DFT results

At the PBEsol level, Y2AlN (C2/m) shows a DOS near EF (about ±0.4 eV) of 0.571 states/eV per atom and a highest zone-center phonon frequency of the computed cell of 411.9 cm-1.
According to PBEsol, monoclinic Au₅Zn intermetallic (P2/m, #10) has a DOS near EF (about ±0.4 eV) of 0.284 states/eV per atom and a highest zone-center phonon frequency of the computed cell of 168.1 cm-1.
At the PBEsol level, AgInS2 (Pmn21) shows a DOS near EF (about ±0.4 eV) of 0.083 states/eV per atom.
At the rMS-RPBEl level, tetragonal calcium palladium ruthenium germanide (CaPdRuGe₂) (I4̄m2, #119) shows a DOS near EF (about ±0.4 eV) of 0.380 states/eV per atom.
At the LDA level, trigonal CSn₃ (P3m1, #156) shows a DOS near EF (about ±0.4 eV) of 0.346 states/eV per atom.
According to r2SCAN, TiNb2Ni2Ru (I4/mmm) has a DOS near EF (about ±0.4 eV) of 0.790 states/eV per atom and a highest zone-center phonon frequency of the computed cell of 341.8 cm-1.
At the r2SCAN level, monoclinic AlGa₅N₃P₃ (Cm, #8) shows a DOS near EF (about ±0.4 eV) of 0.064 states/eV per atom.
At the HSE12s level, HfScAu8Zn2 (P-1) shows a DOS near EF (about ±0.4 eV) of 0.289 states/eV per atom.
At the LDA level, YMgB4 (P6/mmm) (2 + 2 superlattice) shows a DOS near EF (about ±0.4 eV) of 0.312 states/eV per atom.
At the HSE06 level, LaYZnAl (Imm2) shows a DOS near EF (about ±0.4 eV) of 0.564 states/eV per atom.
At the HSEsol level, orthorhombic Mg₆La₄LiAg intermetallic (Fmm2, #42) shows a DOS near EF (about ±0.4 eV) of 0.612 states/eV per atom.
At the HSE06 level, CuAg2 (Fmmm) (remark: doubtful: the cells may differ in a second way, such as a distortion that only some of them made, so their differences needn't come from the stated change) shows a DOS near EF (about ±0.4 eV) of 0.231 states/eV per atom.
At the PBEsol level, tetragonal Ti₃RuAl₂ intermetallic (P4/mmm, #123) shows a DOS near EF (about ±0.4 eV) of 0.947 states/eV per atom and a highest zone-center phonon frequency of the computed cell of 341.6 cm-1.
At the r2SCAN level, monoclinic Ti₆Al₃C₂N (Cm, #8) (+2.4% biaxial strain in the (010) plane) shows a DOS near EF (about ±0.4 eV) of 0.445 states/eV per atom, a strain energy Es of 16.09 meV per atom and a mean in-plane normal stress in the tension-positive convention of 7.545 GPa.
At the revTPSS level, C15 TaCo2 (Fd-3m) shows a DOS near EF (about ±0.4 eV) of 1.352 states/eV per atom, a DOS spin polarization near EF of -14.18 % and a largest atomic spin magnetic moment of 0.355 Bohr magnetons.
According to LDA (VWN), L10 MnPd (P4/mmm, #123) (-0.75% uniaxial strain along [110]) has a DOS near EF (about ±0.4 eV) of 0.598 states/eV per atom and a largest atomic spin magnetic moment of 3.797 Bohr magnetons. In the lab, unstrained MnPd (CuAuI type, P4/mmm) shows an ordered moment of 4.4 μB (for Mn, 298 K, neutron diffraction).
At the r2SCAN level, Ba2Sr3Pt (C2/m) shows a DOS near EF (about ±0.4 eV) of 0.942 states/eV per atom and a highest zone-center phonon frequency of the computed cell of 145.4 cm-1.
At the HSEsol level, tetragonal Sc₃Os₂Au intermetallic (P4/mmm, #123) shows a DOS near EF (about ±0.4 eV) of 0.301 states/eV per atom.
According to HSE06+D3(BJ), trigonal tantalum tungsten molybdenum sulfide (TaWMo₂S₈) (P3m1, #156) (on the lattice of TaWV2S8) has a DOS near EF (about ±0.4 eV) of 0.147 states/eV per atom.
According to rev-vdW-DF2, MoWReS5Te (Cm) has a DOS near EF (about ±0.4 eV) of 0.340 states/eV per atom.
According to r2SCAN+SOC, tetragonal TaVPt₂ intermetallic (P4/mmm, #123) has a DOS near EF (about ±0.4 eV) of 0.673 states/eV per atom and an energy relative to the composition-weighted average of VPt and TaPt in their P4/mmm forms of -12.73 meV per atom.
According to r2SCAN+rVV10, trigonal SnMoS₂Se₂ (P3m1, #156) has a DOS near EF (about ±0.4 eV) of 0.342 states/eV per atom.
According to HSE03, triclinic ordered Ta₀.₇₅Nb₀.₂₅AsO (P1, #1) has a DOS near EF (about ±0.4 eV) of 0.261 states/eV per atom.
At the HSE06 level, monoclinic Bi₂AsSe (C2/m, #12) shows a DOS near EF (about ±0.4 eV) of 0.413 states/eV per atom.
At the PBEsol level, orthorhombic CrMo₂Ir₆Zn₃ intermetallic (Cmmm, #65) shows a DOS near EF (about ±0.4 eV) of 0.586 states/eV per atom, a G_VRH of 133.7 GPa, a Hill-averaged Young's modulus of 343.8 GPa, a highest zone-center phonon frequency of the computed cell of 255.3 cm-1, an energy relative to the composition-weighted average of MoIr₂Zn and CrIr₂Zn in their P4/mmm forms of 8.284 meV per atom and an isotropic Poisson ratio (VRH) of 0.286.
According to vdW-DF-cx, monoclinic zirconium disilicide (P2₁/m, #11) has a DOS near EF (about ±0.4 eV) of 0.291 states/eV per atom.
At the HSE06 level, tetragonal LaCo₂SiGe (I4mm, #107) shows a DOS near EF (about ±0.4 eV) of 0.292 states/eV per atom, a highest zone-center phonon frequency of the computed cell of 382.3 cm-1 and an energy relative to the composition-weighted average of LaCo₂Ge₂ and LaCo₂Si₂ in their I4/mmm forms of -1.410 meV per atom.
According to LDA, trigonal SnW₄S₃Se₇ (P3m1, #156) (on the lattice of SnPt4S3Se7) (remark: doubtful: it relaxed to a cell whose proportions differ from the given one's by over 8%) has a DOS near EF (about ±0.4 eV) of 0.695 states/eV per atom.
According to HISS, Cr4Al (C2/m) has a DOS near EF (about ±0.4 eV) of 0.370 states/eV per atom.
According to BLYP+SOC, orthorhombic ordered TiMo₀.₅W₀.₅Ge₂Si₂ (C222, #21) has a DOS near EF (about ±0.4 eV) of 0.383 states/eV per atom.
At the r2SCAN level, tetragonal lanthanum lutetium hydride (LaLuH₄) (P4/nmm, #129) (2 + 2 superlattice) shows a DOS near EF (about ±0.4 eV) of 0.241 states/eV per atom.
At the LDA level, monoclinic Mg₂NbPb intermetallic (C2/m, #12) shows a DOS near EF (about ±0.4 eV) of 0.704 states/eV per atom.